Relaxed structures from a DFT study of Al(C2H5)3 adsorbed on Al-terminated γ-TiAl(110) precovered with 8.8 Cl per nm²

They can include metastable forms and reference structures, such as a clean host or a free molecule. Learned potentials proposed many of the starting structures, and made any amorphous part.

A slab (Al49C6Cl12H15Ti36), relaxed in rev-vdW-DF2 with the first 48 atoms held:
118
Lattice="12.1905 0 0 -4.0635 11.2331 0 0 0 30" pbc="T T F"
Al 0 1.404 6
Al 4.064 1.404 6
Al 8.127 1.404 6
Al 0 4.212 6
Al 4.064 4.212 6
Al 8.127 4.212 6
Al 0 7.021 6
Al 4.064 7.021 6
Al 8.127 7.021 6
Al 0 9.829 6
Al 4.064 9.829 6
Al 8.127 9.829 6
Ti 2.032 0 7.404
Ti 6.095 0 7.404
Ti 10.159 0 7.404
Ti 2.032 2.808 7.404
Ti 6.095 2.808 7.404
Ti 10.159 2.808 7.404
Ti -2.032 5.617 7.404
Ti 2.032 5.617 7.404
Ti 6.095 5.617 7.404
Ti -2.032 8.425 7.404
Ti 2.032 8.425 7.404
Ti 6.095 8.425 7.404
Al 0 1.404 8.808
Al 4.064 1.404 8.808
Al 8.127 1.404 8.808
Al 0 4.212 8.808
Al 4.064 4.212 8.808
Al 8.127 4.212 8.808
Al 0 7.021 8.808
Al 4.064 7.021 8.808
Al 8.127 7.021 8.808
Al 0 9.829 8.808
Al 4.064 9.829 8.808
Al 8.127 9.829 8.808
Ti 2.032 0 10.212
Ti 6.095 0 10.212
Ti 10.159 0 10.212
Ti 2.032 2.808 10.212
Ti 6.095 2.808 10.212
Ti 10.159 2.808 10.212
Ti -2.032 5.617 10.212
Ti 2.032 5.617 10.212
Ti 6.095 5.617 10.212
Ti -2.032 8.425 10.212
Ti 2.032 8.425 10.212
Ti 6.095 8.425 10.212
Al 8.145 1.418 11.583
Al 4.042 4.148 11.641
Al 8.126 4.218 11.575
Al 4.064 7.008 11.565
Al 8.128 7.058 11.65
Al 4.083 9.818 11.568
Al -0.007 1.42 11.702
Al 4.064 1.382 11.705
Al -0.034 4.24 11.69
Al 0.022 7.025 11.699
Al -0.004 9.824 11.71
Al 8.124 9.852 11.707
Ti 6.039 5.56 12.872
Ti 2.179 11.202 12.949
Ti 10.082 0.026 13.044
Ti 6.174 2.773 13.024
Ti 1.967 2.851 13.026
Ti 2.138 5.633 12.994
Ti 10.069 5.631 12.977
Ti 6.043 8.43 12.963
Ti 2.013 0.016 13.074
Ti 10.074 2.851 13.082
Ti -2.026 8.431 13.058
Ti 2.133 8.406 13.068
Al 4.194 6.961 14.29
Al 8.028 4.243 14.372
Al 4.208 9.794 14.411
Al 8.052 1.401 14.473
Al 7.318 6.979 14.685
Al 4.832 1.378 14.765
Al 4.959 4.205 14.896
Al 7.247 9.759 14.883
Cl 2.466 1.514 15.013
Cl 1.414 4.409 15.011
Cl -1.422 6.898 14.987
Cl -2.453 9.821 15.088
Al -1.132 4.027 15.162
Al 1.17 7.25 15.176
Al 10.727 1.291 15.309
Al 1.653 9.936 15.282
Cl 7.91 5.661 16.434
Cl 8.764 1.523 16.71
Cl 3.538 9.615 16.678
Cl 4.738 0.128 16.798
H 7.974 9.182 16.896
H 6.369 10.13 16.879
Cl 4.395 4.242 16.971
Cl -0.011 1.239 17.061
H 5.795 7.607 17.176
Cl -1.189 4.446 17.251
Cl 1.194 7.015 17.294
C 7.037 9.438 17.441
C 6.285 8.217 17.958
H -2.001 10.051 18.345
H 6.962 7.549 18.511
H 5.488 8.53 18.648
Al 7.786 10.769 18.799
H 2.347 1.285 18.969
C -2.497 10.479 19.238
H 9.495 0.251 19.471
H 10.786 2.449 19.603
C 2.348 0.48 19.722
H 3.403 0.247 19.943
C 10.473 0.308 19.984
H -2.436 9.682 20.004
C 10.731 1.752 20.453
H 1.912 0.902 20.64
H 6.312 10.878 20.865
H -0.509 1.839 21.001
H 9.936 2.118 21.123

A slab (Al49C6Cl12H15Ti36), relaxed in rev-vdW-DF2 with the first 48 atoms held:
118
Lattice="12.1905 0 0 -4.0635 11.2331 0 0 0 30" pbc="T T F"
Al 0 1.404 6
Al 4.064 1.404 6
Al 8.127 1.404 6
Al 0 4.212 6
Al 4.064 4.212 6
Al 8.127 4.212 6
Al 0 7.021 6
Al 4.064 7.021 6
Al 8.127 7.021 6
Al 0 9.829 6
Al 4.064 9.829 6
Al 8.127 9.829 6
Ti 2.032 0 7.404
Ti 6.095 0 7.404
Ti 10.159 0 7.404
Ti 2.032 2.808 7.404
Ti 6.095 2.808 7.404
Ti 10.159 2.808 7.404
Ti -2.032 5.617 7.404
Ti 2.032 5.617 7.404
Ti 6.095 5.617 7.404
Ti -2.032 8.425 7.404
Ti 2.032 8.425 7.404
Ti 6.095 8.425 7.404
Al 0 1.404 8.808
Al 4.064 1.404 8.808
Al 8.127 1.404 8.808
Al 0 4.212 8.808
Al 4.064 4.212 8.808
Al 8.127 4.212 8.808
Al 0 7.021 8.808
Al 4.064 7.021 8.808
Al 8.127 7.021 8.808
Al 0 9.829 8.808
Al 4.064 9.829 8.808
Al 8.127 9.829 8.808
Ti 2.032 0 10.212
Ti 6.095 0 10.212
Ti 10.159 0 10.212
Ti 2.032 2.808 10.212
Ti 6.095 2.808 10.212
Ti 10.159 2.808 10.212
Ti -2.032 5.617 10.212
Ti 2.032 5.617 10.212
Ti 6.095 5.617 10.212
Ti -2.032 8.425 10.212
Ti 2.032 8.425 10.212
Ti 6.095 8.425 10.212
Al 8.156 1.413 11.549
Al 4.04 4.138 11.607
Al -0.017 4.234 11.647
Al 8.15 4.268 11.56
Al 4.051 7.004 11.58
Al 4.054 9.802 11.575
Al -0.02 1.396 11.665
Al 0.04 7.023 11.68
Al 8.141 7.044 11.675
Al 8.127 9.788 11.689
Al 0.002 9.857 11.746
Al 4.015 1.404 11.752
Ti 6.274 2.82 12.893
Ti -2.018 5.621 12.934
Ti 6.032 5.603 12.884
Ti 6.013 11.175 12.916
Ti 6.224 0.088 12.992
Ti 10.089 2.86 13.03
Ti 2.167 5.573 13.047
Ti 2.101 8.392 13.044
Ti 1.859 2.863 13.085
Ti -1.968 8.385 13.06
Ti 5.999 8.366 13.058
Ti -2.144 11.198 13.121
Al 4.313 4.175 14.307
Al 8.06 4.248 14.35
Al 4.065 9.837 14.326
Al 8.264 1.429 14.424
Al 4.036 6.974 14.43
Al 11.494 1.315 14.68
Al 0.97 9.934 14.82
Al 7.286 9.776 14.879
Cl -1.436 6.764 15.032
Cl 1.782 1.46 15.089
Cl 1.201 4.527 15.13
Al 1.058 7.232 15.114
Cl -2.479 9.642 15.124
Al -1.18 3.926 15.18
Al 6.687 7.019 15.245
Al 5.63 1.376 15.345
Cl 4.407 3.092 16.382
Cl 7.938 5.477 16.394
Cl 11.314 0.075 16.678
Cl 7.527 1.614 16.692
Cl 4.866 6.761 16.784
Cl 0.523 10.928 16.812
Cl -1.333 3.921 17.311
Cl 1.131 7.178 17.252
H 4.561 10.125 17.394
H 7.576 8.541 17.479
H 3.228 9.191 18.092
C 4.201 9.659 18.336
C 7.386 8.28 18.547
H 7.817 7.271 18.674
Al 5.422 8.195 18.897
H 7.271 0.225 19.164
H -2.965 9.319 19.207
H 3.007 6.09 19.389
C 8.15 9.268 19.447
H 7.752 10.292 19.374
C 3.999 10.734 19.417
H 8.983 0.081 19.593
H 5.412 6.01 20.22
C 3.317 6.605 20.312
C 4.817 6.938 20.297
H 2.697 7.512 20.388
H 3.714 10.281 20.381
H 8.074 8.969 20.505
H 3.038 5.95 21.154
H 5.11 7.374 21.272

A slab (Al49C6Cl12H15Ti36), relaxed in rev-vdW-DF2 with the first 48 atoms held:
118
Lattice="12.1905 0 0 -4.0635 11.2331 0 0 0 30" pbc="T T F"
Al 0 1.404 6
Al 4.064 1.404 6
Al 8.127 1.404 6
Al 0 4.212 6
Al 4.064 4.212 6
Al 8.127 4.212 6
Al 0 7.021 6
Al 4.064 7.021 6
Al 8.127 7.021 6
Al 0 9.829 6
Al 4.064 9.829 6
Al 8.127 9.829 6
Ti 2.032 0 7.404
Ti 6.095 0 7.404
Ti 10.159 0 7.404
Ti 2.032 2.808 7.404
Ti 6.095 2.808 7.404
Ti 10.159 2.808 7.404
Ti -2.032 5.617 7.404
Ti 2.032 5.617 7.404
Ti 6.095 5.617 7.404
Ti -2.032 8.425 7.404
Ti 2.032 8.425 7.404
Ti 6.095 8.425 7.404
Al 0 1.404 8.808
Al 4.064 1.404 8.808
Al 8.127 1.404 8.808
Al 0 4.212 8.808
Al 4.064 4.212 8.808
Al 8.127 4.212 8.808
Al 0 7.021 8.808
Al 4.064 7.021 8.808
Al 8.127 7.021 8.808
Al 0 9.829 8.808
Al 4.064 9.829 8.808
Al 8.127 9.829 8.808
Ti 2.032 0 10.212
Ti 6.095 0 10.212
Ti 10.159 0 10.212
Ti 2.032 2.808 10.212
Ti 6.095 2.808 10.212
Ti 10.159 2.808 10.212
Ti -2.032 5.617 10.212
Ti 2.032 5.617 10.212
Ti 6.095 5.617 10.212
Ti -2.032 8.425 10.212
Ti 2.032 8.425 10.212
Ti 6.095 8.425 10.212
Al 8.121 1.415 11.587
Al -0.049 4.194 11.645
Al 4.043 4.21 11.62
Al 8.145 4.232 11.596
Al 0.032 7.003 11.589
Al 4.03 6.962 11.586
Al 8.152 7.082 11.585
Al 4.028 9.828 11.572
Al 0.002 1.359 11.711
Al 4.062 1.457 11.695
Al 8.159 9.814 11.73
Al 0.043 9.859 11.66
Ti 5.942 8.401 12.934
Ti 6.145 0.085 13.018
Ti 1.91 5.608 13.013
Ti -2.046 5.698 12.985
Ti 6.172 5.652 13.027
Ti -1.775 8.37 13.048
Ti 2.105 8.385 12.984
Ti 5.95 11.165 12.978
Ti 2.124 0.015 13.057
Ti 10.129 2.727 13.067
Ti 1.895 2.87 13.082
Ti 6.182 2.904 13.098
Al 4.11 4.239 14.252
Al 8.428 4.264 14.28
Al 8.053 7.175 14.257
Al 8.019 1.348 14.443
Al 4.065 7.001 14.36
Al 3.916 9.803 14.417
Al 0.693 9.97 14.788
Cl 2.217 1.478 15.043
Al 4.779 1.477 14.964
Cl -1.97 9.734 14.988
Cl 1.193 4.369 15.09
Cl -1.118 6.75 15.102
Al -1.109 4.036 15.161
Al 10.512 1.426 15.324
Al 1.239 7.498 15.379
Al 6.52 9.279 15.377
Cl 6.621 4.383 15.492
Cl 3.942 5.584 16.284
Cl 7.894 7.731 16.533
Cl 7.554 11.105 16.539
Cl 8.621 1.548 16.724
Cl 4.726 9.241 16.767
H 1.333 5.976 16.907
Cl 4.789 1.9 17.095
Cl -1.381 4.245 17.305
C 1.094 6.934 17.416
Al 0.643 9.181 17.485
H -1.809 8.431 17.613
H 0.039 6.768 17.695
H -1.933 11.041 17.75
H 2.497 10.972 17.776
C -1.169 9.043 18.271
H 3.035 7.176 18.442
C 2.085 10.181 18.421
H 2.921 9.499 18.632
C -1.868 10.365 18.618
C 1.991 6.926 18.672
H -2.896 10.202 18.982
H 1.975 5.927 19.134
H -1.041 8.439 19.191
H 1.643 7.638 19.436
H -1.329 10.913 19.404
H 4.897 0.348 19.56
C 1.585 10.799 19.737
H 6.478 0.035 20.292
H 1.13 10.05 20.407

A slab (Al49C6Cl12H15Ti36), relaxed in rev-vdW-DF2 with the first 48 atoms held:
118
Lattice="12.1905 0 0 -4.0635 11.2331 0 0 0 30" pbc="T T F"
Al 0 1.404 6
Al 4.064 1.404 6
Al 8.127 1.404 6
Al 0 4.212 6
Al 4.064 4.212 6
Al 8.127 4.212 6
Al 0 7.021 6
Al 4.064 7.021 6
Al 8.127 7.021 6
Al 0 9.829 6
Al 4.064 9.829 6
Al 8.127 9.829 6
Ti 2.032 0 7.404
Ti 6.095 0 7.404
Ti 10.159 0 7.404
Ti 2.032 2.808 7.404
Ti 6.095 2.808 7.404
Ti 10.159 2.808 7.404
Ti -2.032 5.617 7.404
Ti 2.032 5.617 7.404
Ti 6.095 5.617 7.404
Ti -2.032 8.425 7.404
Ti 2.032 8.425 7.404
Ti 6.095 8.425 7.404
Al 0 1.404 8.808
Al 4.064 1.404 8.808
Al 8.127 1.404 8.808
Al 0 4.212 8.808
Al 4.064 4.212 8.808
Al 8.127 4.212 8.808
Al 0 7.021 8.808
Al 4.064 7.021 8.808
Al 8.127 7.021 8.808
Al 0 9.829 8.808
Al 4.064 9.829 8.808
Al 8.127 9.829 8.808
Ti 2.032 0 10.212
Ti 6.095 0 10.212
Ti 10.159 0 10.212
Ti 2.032 2.808 10.212
Ti 6.095 2.808 10.212
Ti 10.159 2.808 10.212
Ti -2.032 5.617 10.212
Ti 2.032 5.617 10.212
Ti 6.095 5.617 10.212
Ti -2.032 8.425 10.212
Ti 2.032 8.425 10.212
Ti 6.095 8.425 10.212
Al 8.145 1.397 11.579
Al 4.044 4.142 11.619
Al 8.139 4.215 11.55
Al 4.057 7.008 11.576
Al 8.127 7.075 11.631
Al 4.068 9.827 11.584
Al -0.013 1.42 11.703
Al 4.052 1.381 11.693
Al -0.039 4.246 11.703
Al 0.025 7.017 11.713
Al -0.002 9.821 11.716
Al 8.115 9.85 11.702
Ti 6.094 5.585 12.815
Ti 6.216 2.763 12.909
Ti 10.033 5.636 12.979
Ti 6.03 8.438 12.986
Ti 2.14 11.227 13.022
Ti 10.083 0.027 13.058
Ti 1.951 2.859 13.059
Ti 10.063 2.857 13.085
Ti 2.188 5.587 13.055
Ti -2.025 8.431 13.054
Ti 2.118 8.41 13.066
Ti -2.056 11.225 13.058
Al 4.175 6.977 14.305
Al 7.982 4.247 14.353
Al 4.456 4.261 14.393
Al 4.182 9.813 14.434
Al 8.052 1.425 14.471
Al 7.237 6.965 14.743
Al 4.87 1.358 14.938
Al 7.215 9.761 14.92
Cl 2.453 1.467 14.984
Cl -1.469 6.885 14.993
Cl 1.264 4.367 15.067
Cl -2.493 9.803 15.082
Al -1.215 4.046 15.203
Al 1.159 7.209 15.153
Al 10.717 1.303 15.317
Al 1.607 9.889 15.298
Cl 4.675 3.237 16.464
Cl 7.767 5.609 16.469
Cl 8.741 1.526 16.716
Cl 3.519 9.61 16.691
H 7.956 9.249 16.931
H 6.333 10.172 16.909
Cl 0.488 11.069 16.871
Cl -0.021 1.279 17.075
H 5.785 7.651 17.223
Cl -1.328 4.459 17.295
Cl 1.166 6.994 17.279
C 7.012 9.491 17.469
C 6.282 8.263 17.999
H -2.05 10.053 18.443
H 6.974 7.602 18.541
H 5.491 8.569 18.7
Al 7.745 10.834 18.825
H 2.337 1.305 18.968
C -2.553 10.528 19.308
H 9.448 0.334 19.464
H 10.764 2.514 19.653
C 2.309 0.532 19.754
H 3.356 0.287 20.002
C 10.418 0.372 19.994
H -2.522 9.763 20.108
C 10.684 1.804 20.491
H 1.867 1.001 20.646
H 6.234 10.929 20.862
H -0.566 1.871 21.059
H 9.882 2.171 21.151

A slab (Al49C6Cl12H15Ti36), relaxed in rev-vdW-DF2 with the first 48 atoms held:
118
Lattice="12.1905 0 0 -4.0635 11.2331 0 0 0 30" pbc="T T F"
Al 0 1.404 6
Al 4.064 1.404 6
Al 8.127 1.404 6
Al 0 4.212 6
Al 4.064 4.212 6
Al 8.127 4.212 6
Al 0 7.021 6
Al 4.064 7.021 6
Al 8.127 7.021 6
Al 0 9.829 6
Al 4.064 9.829 6
Al 8.127 9.829 6
Ti 2.032 0 7.404
Ti 6.095 0 7.404
Ti 10.159 0 7.404
Ti 2.032 2.808 7.404
Ti 6.095 2.808 7.404
Ti 10.159 2.808 7.404
Ti -2.032 5.617 7.404
Ti 2.032 5.617 7.404
Ti 6.095 5.617 7.404
Ti -2.032 8.425 7.404
Ti 2.032 8.425 7.404
Ti 6.095 8.425 7.404
Al 0 1.404 8.808
Al 4.064 1.404 8.808
Al 8.127 1.404 8.808
Al 0 4.212 8.808
Al 4.064 4.212 8.808
Al 8.127 4.212 8.808
Al 0 7.021 8.808
Al 4.064 7.021 8.808
Al 8.127 7.021 8.808
Al 0 9.829 8.808
Al 4.064 9.829 8.808
Al 8.127 9.829 8.808
Ti 2.032 0 10.212
Ti 6.095 0 10.212
Ti 10.159 0 10.212
Ti 2.032 2.808 10.212
Ti 6.095 2.808 10.212
Ti 10.159 2.808 10.212
Ti -2.032 5.617 10.212
Ti 2.032 5.617 10.212
Ti 6.095 5.617 10.212
Ti -2.032 8.425 10.212
Ti 2.032 8.425 10.212
Ti 6.095 8.425 10.212
Al 8.123 1.399 11.569
Al 4.076 4.183 11.603
Al 8.116 4.224 11.558
Al 4.069 6.999 11.607
Al 8.126 7.062 11.631
Al 4.06 9.821 11.583
Al 4.044 1.361 11.705
Al -0.021 1.452 11.66
Al -0.011 4.25 11.721
Al 0.026 7.024 11.743
Al -0.011 9.833 11.742
Al 8.131 9.835 11.66
Ti 10.101 0.014 12.911
Ti 6.162 2.752 12.935
Ti 6.131 5.594 12.941
Ti 2.061 2.837 12.977
Ti 10.057 2.873 13.027
Ti 10.02 5.634 12.973
Ti -2.044 8.45 13.049
Ti 6.073 8.421 13.016
Ti 2.173 11.224 13.045
Ti 1.905 0.062 13.087
Ti 2.167 5.581 13.123
Ti 2.155 8.439 13.079
Al 8.005 4.231 14.297
Al 4.162 6.994 14.346
Al 8.241 1.424 14.415
Al 4.283 4.196 14.368
Al 4.276 9.857 14.441
Al 11.5 1.381 14.714
Al 7.454 9.835 14.745
Al 0.677 7.21 14.843
Al 7.173 6.995 14.939
Cl 1.708 1.696 15.082
Cl -1.662 6.867 15.056
Cl -2.307 9.837 15.087
Al -1.375 3.944 15.243
Al 5.709 1.958 15.443
Cl 1.038 4.957 15.399
Al 1.808 9.565 15.552
Cl 4.674 0.105 16.428
Cl 4.365 3.447 16.62
Cl 11.368 0.009 16.655
Cl 7.578 1.963 16.765
Cl 3.746 9.737 16.784
Cl 7.688 6.562 17.027
Cl 0.763 8.038 17.013
Cl 10.535 4.136 17.347
H 4.683 6.707 17.383
H -2.624 8.703 17.81
C 4.376 6.624 18.445
H 3.282 6.777 18.473
H 4.567 5.58 18.74
C -2.546 8.939 18.884
H 4.925 8.651 19.023
H -1.999 9.896 18.963
H 7.682 9.839 19.146
C 5.146 7.614 19.33
H -1.906 8.162 19.329
Al 7.112 7.371 19.497
H 7.472 4.824 19.6
C 8.263 8.992 19.555
H 9.875 5.703 19.72
C 7.751 5.657 20.273
H 4.753 7.536 20.364
C 9.247 5.577 20.615
H 8.395 9.236 20.628
H 9.527 4.612 21.07
H 7.151 5.489 21.188
H 9.541 6.367 21.325

A slab (Al49C6Cl12H15Ti36), relaxed in rev-vdW-DF2 with the first 48 atoms held:
118
Lattice="12.1905 0 0 -4.0635 11.2331 0 0 0 30" pbc="T T F"
Al 0 1.404 6
Al 4.064 1.404 6
Al 8.127 1.404 6
Al 0 4.212 6
Al 4.064 4.212 6
Al 8.127 4.212 6
Al 0 7.021 6
Al 4.064 7.021 6
Al 8.127 7.021 6
Al 0 9.829 6
Al 4.064 9.829 6
Al 8.127 9.829 6
Ti 2.032 0 7.404
Ti 6.095 0 7.404
Ti 10.159 0 7.404
Ti 2.032 2.808 7.404
Ti 6.095 2.808 7.404
Ti 10.159 2.808 7.404
Ti -2.032 5.617 7.404
Ti 2.032 5.617 7.404
Ti 6.095 5.617 7.404
Ti -2.032 8.425 7.404
Ti 2.032 8.425 7.404
Ti 6.095 8.425 7.404
Al 0 1.404 8.808
Al 4.064 1.404 8.808
Al 8.127 1.404 8.808
Al 0 4.212 8.808
Al 4.064 4.212 8.808
Al 8.127 4.212 8.808
Al 0 7.021 8.808
Al 4.064 7.021 8.808
Al 8.127 7.021 8.808
Al 0 9.829 8.808
Al 4.064 9.829 8.808
Al 8.127 9.829 8.808
Ti 2.032 0 10.212
Ti 6.095 0 10.212
Ti 10.159 0 10.212
Ti 2.032 2.808 10.212
Ti 6.095 2.808 10.212
Ti 10.159 2.808 10.212
Ti -2.032 5.617 10.212
Ti 2.032 5.617 10.212
Ti 6.095 5.617 10.212
Ti -2.032 8.425 10.212
Ti 2.032 8.425 10.212
Ti 6.095 8.425 10.212
Al 8.126 1.423 11.55
Al 8.103 4.227 11.572
Al 4.092 7.009 11.593
Al 8.127 7.055 11.635
Al 4.079 9.792 11.562
Al -0.001 1.433 11.691
Al 4.037 1.372 11.703
Al 4.055 4.174 11.654
Al -0.027 4.256 11.697
Al 0.026 7.019 11.711
Al -0.009 9.812 11.721
Al 8.144 9.831 11.683
Ti 10.065 -0.001 12.889
Ti 2.178 11.196 12.924
Ti 6.102 2.767 12.952
Ti 1.983 2.86 13.035
Ti 10.079 2.89 12.997
Ti 6.122 5.588 12.994
Ti 9.989 5.622 13.02
Ti 2.162 5.657 13.002
Ti 6.095 8.415 13.008
Ti -2.012 8.39 13.063
Ti 2.161 8.417 13.11
Ti -2.07 11.227 13.095
Al 4.213 6.98 14.336
Al 8.113 1.393 14.367
Al 8.006 4.186 14.446
Al 4.272 9.837 14.42
Al 4.744 1.371 14.707
Al 7.447 9.852 14.718
Al 11.085 1.336 14.849
Al 4.944 4.195 14.905
Al 7.249 7.003 14.929
Cl 1.427 4.438 14.986
Cl -1.394 6.819 15.007
Cl 2.329 1.5 15.059
Al -1.132 4.019 15.123
Cl -2.371 9.746 15.107
Al 1.308 7.263 15.245
Al 1.724 9.977 15.309
Cl 7.913 2.632 16.37
Cl 11.431 0.1 16.714
Cl 3.661 9.905 16.687
Cl 4.699 0.144 16.759
Cl 4.375 4.168 16.972
Cl 7.839 6.637 17.011
Cl -1.102 4.174 17.244
Cl 1.367 6.921 17.336
H -1.681 8.014 17.665
H 4.868 6.995 18.22
H 5.887 9.333 18.361
H -3.178 9.932 18.499
H -0.757 9.235 18.561
C -1.562 8.485 18.654
C 4.788 7.612 19.131
H 3.787 8.075 19.115
C 5.921 8.642 19.223
C -2.879 9.093 19.154
H -1.188 7.698 19.326
Al 7.748 7.887 19.382
H 9.716 5.304 19.514
H 7.182 5.459 19.903
H 4.804 6.912 19.982
H 5.767 9.291 20.108
H -2.713 9.562 20.145
C 7.891 6.167 20.371
C 9.279 5.529 20.499
H -2.205 6.193 21.021
H 9.252 4.581 21.063
H 7.471 6.37 21.375

A slab (Al48Cl12Ti36), relaxed in rev-vdW-DF2 with the first 48 atoms held:
96
Lattice="12.1905 0 0 -4.0635 11.2331 0 0 0 30" pbc="T T F"
Al 0 1.404 6
Al 4.064 1.404 6
Al 8.127 1.404 6
Al 0 4.212 6
Al 4.064 4.212 6
Al 8.127 4.212 6
Al 0 7.021 6
Al 4.064 7.021 6
Al 8.127 7.021 6
Al 0 9.829 6
Al 4.064 9.829 6
Al 8.127 9.829 6
Ti 2.032 0 7.404
Ti 6.095 0 7.404
Ti 10.159 0 7.404
Ti 2.032 2.808 7.404
Ti 6.095 2.808 7.404
Ti 10.159 2.808 7.404
Ti -2.032 5.617 7.404
Ti 2.032 5.617 7.404
Ti 6.095 5.617 7.404
Ti -2.032 8.425 7.404
Ti 2.032 8.425 7.404
Ti 6.095 8.425 7.404
Al 0 1.404 8.808
Al 4.064 1.404 8.808
Al 8.127 1.404 8.808
Al 0 4.212 8.808
Al 4.064 4.212 8.808
Al 8.127 4.212 8.808
Al 0 7.021 8.808
Al 4.064 7.021 8.808
Al 8.127 7.021 8.808
Al 0 9.829 8.808
Al 4.064 9.829 8.808
Al 8.127 9.829 8.808
Ti 2.032 0 10.212
Ti 6.095 0 10.212
Ti 10.159 0 10.212
Ti 2.032 2.808 10.212
Ti 6.095 2.808 10.212
Ti 10.159 2.808 10.212
Ti -2.032 5.617 10.212
Ti 2.032 5.617 10.212
Ti 6.095 5.617 10.212
Ti -2.032 8.425 10.212
Ti 2.032 8.425 10.212
Ti 6.095 8.425 10.212
Al 8.153 1.421 11.551
Al 4.042 4.141 11.613
Al 8.149 4.265 11.565
Al 4.05 6.998 11.58
Al 4.051 9.805 11.562
Al -0.02 1.398 11.669
Al -0.018 4.231 11.652
Al 0.039 7.015 11.68
Al 8.144 7.044 11.677
Al 8.128 9.79 11.69
Al 0.001 9.858 11.739
Al 4.014 1.41 11.752
Ti 6.276 2.826 12.908
Ti -2.023 5.616 12.942
Ti 6.033 5.609 12.891
Ti 6.01 11.184 12.916
Ti 6.218 0.093 12.973
Ti 10.085 2.857 13.046
Ti 2.1 8.384 13.033
Ti 5.995 8.371 13.028
Ti 1.861 2.866 13.093
Ti 2.172 5.572 13.056
Ti -1.956 8.384 13.059
Ti -2.136 11.202 13.122
Al 4.311 4.191 14.317
Al 4.053 9.84 14.279
Al 8.249 1.423 14.434
Al 8.055 4.255 14.371
Al 4.031 6.985 14.473
Al 11.47 1.301 14.714
Al 0.837 9.935 14.715
Al 7.279 9.777 14.858
Cl -1.439 6.758 15.039
Cl 1.752 1.46 15.099
Cl 1.189 4.53 15.137
Al 1.045 7.249 15.112
Cl -2.488 9.638 15.114
Al -1.191 3.927 15.198
Al 5.614 1.33 15.349
Al 6.649 7.057 15.255
Cl 4.437 3.085 16.381
Cl 7.876 5.527 16.431
Cl 7.506 1.435 16.727
Cl 0.427 10.913 16.741
Cl 7.229 11.227 16.716
Cl 4.849 7.097 16.751
Cl 1.151 7.205 17.248
Cl -1.363 3.941 17.327
